Simulation summary

r2SCAN meta-GGA gives Ge at the coincidence interface of Ru(0001) with bcc Ta(110) (most favourable solute site, one atom per 0.76 nm² of interface, 6:5 surface-cell matching, twisted by 19.5°, Ta lattice strained 0.2% and -1.8%) (remark: an idealized interface, with no sites tried inside the Ta) a distance between the germanium solute and its closest ruthenium neighbor of 2.53 angstrom, a distance between the germanium solute and its closest tantalum neighbor of 2.69 angstrom, a net atomic charge of the Ge solute (Bader) of -0.12 e and a Ge solute Voronoi volume of 14.4 Å^3.